Computed values

When Al on Hf's site next to Al on Hf's site in HfZrO4 (Pc) (an ordered alloy) is calculated with hybrid DFT (HSE06) (remark: the host may rearrange around Al_Hf–Al_Hf(0)), the spin magnetic moment in the 0 charge state is 0 Bohr magnetons.
When zinc substituting for aluminum paired with zinc substituting for aluminum in aluminum nitride is calculated with hybrid DFT (HSE06) (remark: another spin is within 0.1 eV), the spin magnetic moment in the +1 charge state is 3 Bohr magnetons.